DFT results

r2SCAN+rVV10 run on monoclinic Pt2RhTe6 (C2/m) finished: occupation n_5p per Te atom = 4.1, occupied Te 5p band center relative to the Fermi level = -3.23 eV
r2SCAN run on hexagonal Zr2TaAlB8 (P6/mmm) finished: occupation n_4d per Zr atom = 3.0, occupied Zr 4d band center relative to the Fermi level = -3.83 eV, occupation n_5d per Ta atom = 3.9, occupied Ta 5d band center relative to the Fermi level = -5.04 eV, occupation n_3p per Al atom = 1.4, occupied Al 3p band center relative to the Fermi level = -8.27 eV
r2SCAN+rVV10 run on orthorhombic K7TaAs4 (Pmn2_1) finished: occupation n_3p per K atom = 6.0, normalized first moment of the occupied K 3p projected density of states about the VBM = -14.57 eV, occupation n_5d per Ta atom = 3.8, occupation n_4s per As atom = 1.7, normalized first moment of the occupied As 4s projected density of states about the VBM = -9.23 eV, occupation n_4p per As atom = 4.5
r2SCAN run on tetragonal CaIr2Ga2 (I4/mmm) finished: occupation n_5d per Ir atom = 8.2, occupied Ir 5d band center relative to the Fermi level = -2.49 eV, occupation n_4s per Ga atom = 1.2, occupied Ga 4s band center relative to the Fermi level = -7.18 eV, occupation n_4p per Ga atom = 2.4, occupied Ga 4p band center relative to the Fermi level = -3.28 eV
r2SCAN run on tetragonal Hf2ZrCo (P4/mmm) finished: occupation n_5d per Hf atom = 3.1, occupied Hf 5d band center relative to the Fermi level = -1.89 eV, occupation n_4d per Zr atom = 3.2, occupied Zr 4d band center relative to the Fermi level = -1.28 eV, occupation n_3d per Co atom = 7.8, occupied Co 3d band center relative to the Fermi level = -2.41 eV
r2SCAN run on tetragonal NiAl5 (P4/mmm) finished: occupation n_3d per Ni atom = 8.9, occupied Ni 3d band center relative to the Fermi level = -2.62 eV, occupation n_3p per Al atom = 2.1, occupied Al 3p band center relative to the Fermi level = -4.53 eV
r2SCAN run on orthorhombic LaYAu2 (Amm2) finished: occupation n_5d per La atom = 2.3, occupied La 5d band center relative to the Fermi level = -2.43 eV, occupation n_4f per La atom = 0.2, occupied La 4f band center relative to the Fermi level = -2.25 eV, occupation n_4d per Y atom = 2.0, occupied Y 4d band center relative to the Fermi level = -2.15 eV
r2SCAN run on tetragonal ordered SrMg1.5Zn0.5Ge2 (P-4m2) finished: occupation n_3d per Zn atom = 10, occupied Zn 3d band center relative to the Fermi level = -7.29 eV, occupation n_4s per Ge atom = 1.7, occupied Ge 4s band center relative to the Fermi level = -8.30 eV, occupation n_4p per Ge atom = 4.0, occupied Ge 4p band center relative to the Fermi level = -2.25 eV
r2SCAN run on SrAg2Ga2 (I4/mmm) finished: occupation n_4d per Ag atom = 9.8, occupied Ag 4d band center relative to the Fermi level = -5.26 eV, occupation n_4s per Ga atom = 1.4, occupied Ga 4s band center relative to the Fermi level = -6.02 eV, occupation n_4p per Ga atom = 2.4, occupied Ga 4p band center relative to the Fermi level = -2.65 eV
r2SCAN+U+rVV10 run on monoclinic Cu3(SeO3)2Cl2 (C2/m) finished: occupation n_2p per O atom = 4.9, normalized first moment of the occupied O 2p projected density of states about the VBM = -3.41 eV
r2SCAN run on La2ZnTiO6 (R-3) finished: occupation n_5d per La atom = 1.1, normalized first moment of the occupied La 5d projected density of states about the VBM = -2.82 eV, occupation n_4f per La atom = 0.2, normalized first moment of the occupied La 4f projected density of states about the VBM = -1.91 eV, occupation n_3d per Zn atom = 9.9, normalized first moment of the occupied Zn 3d projected density of states about the VBM = -4.27 eV
r2SCAN run on PbCd2ZnF8 (P2/m) finished: occupation n_3d per Zn atom = 10, normalized first moment of the occupied Zn 3d projected density of states about the VBM = -3.40 eV, occupation n_2p per F atom = 5.7, normalized first moment of the occupied F 2p projected density of states about the VBM = -2.92 eV
r2SCAN+rVV10 run on monoclinic ordered Sn0.75Ge0.25Se (Pm) finished: occupation n_4p per Se atom = 4.4, normalized first moment of the occupied Se 4p projected density of states about the VBM = -3.03 eV
r2SCAN run on NiPtAu2Sn6 (P21/c) finished: occupation n_5s per Sn atom = 1.6, occupied Sn 5s band center relative to the Fermi level = -7.15 eV, occupation n_5p per Sn atom = 2.5, occupied Sn 5p band center relative to the Fermi level = -3.37 eV
r2SCAN+U run on BiMn2SnO6 (P1) finished: occupation n_5s per Sn atom = 0.7, normalized first moment of the occupied Sn 5s projected density of states about the VBM = -7.14 eV, occupation n_5p per Sn atom = 0.9, normalized first moment of the occupied Sn 5p projected density of states about the VBM = -4.80 eV, occupation n_2p per O atom = 5.1, normalized first moment of the occupied O 2p projected density of states about the VBM = -3.43 eV
r2SCAN run on monoclinic Mg3Ni4Ga2 (C2/m) finished: occupation n_3d per Ni atom = 9.0, occupied Ni 3d band center relative to the Fermi level = -1.78 eV, occupation n_4s per Ga atom = 1.4, occupied Ga 4s band center relative to the Fermi level = -7.06 eV, occupation n_4p per Ga atom = 3.0, occupied Ga 4p band center relative to the Fermi level = -3.37 eV
r2SCAN+rVV10 run on Cs3Hg2CdBr9 (P-3m1) finished: occupation n_4p per Br atom = 5.6, occupied Br 4p band center relative to the Fermi level = -1.58 eV
r2SCAN+U run on orthorhombic CrVW2O8 (Cmmm) finished: occupation n_2p per O atom = 4.9, normalized first moment of the occupied O 2p projected density of states about the VBM = -4.69 eV
r2SCAN+rVV10 run on triclinic RbGeNbS5 (P-1) finished: occupation n_3p per S atom = 4.6, normalized first moment of the occupied S 3p projected density of states about the VBM = -1.95 eV
r2SCAN run on orthorhombic Sm3NbO4S3 (Pna2_1) finished: occupation n_3p per S atom = 4.7, normalized first moment of the occupied S 3p projected density of states about the VBM = -1.53 eV
r2SCAN run on orthorhombic Sr2AgN (Cmcm) finished: occupation n_4d per Ag atom = 9.9, occupied Ag 4d band center relative to the Fermi level = -4.74 eV, occupation n_2p per N atom = 4.8, occupied N 2p band center relative to the Fermi level = -1.25 eV
r2SCAN run on Na4Cr2O8·3H2O (Fdd2) finished: occupation n_3d per Cr atom = 3.9, normalized first moment of the occupied Cr 3d projected density of states about the VBM = -3.32 eV, occupation n_2p per O atom = 4.9, normalized first moment of the occupied O 2p projected density of states about the VBM = -2.02 eV, occupation n_1s per H atom = 0.4, normalized first moment of the occupied H 1s projected density of states about the VBM = -6.36 eV
r2SCAN+rVV10 run on monoclinic C9H14Cl6N2O4 (P2_1) finished: occupation n_2p per N atom = 3.7, normalized first moment of the occupied N 2p projected density of states about the VBM = -6.71 eV, occupation n_3p per Cl atom = 5.1, normalized first moment of the occupied Cl 3p projected density of states about the VBM = -2.51 eV
r2SCAN run on CeNbGe3 (P63/mmc) finished: occupation n_4s per Ge atom = 1.3, occupied Ge 4s band center relative to the Fermi level = -9.05 eV, occupation n_4p per Ge atom = 2.7, occupied Ge 4p band center relative to the Fermi level = -3.29 eV